Calculated properties

C2H6Se6 (P21/c) (at 4 GPa) was studied in HSE06+D3(BJ), where its theoretical E_gap equals 0.00 eV.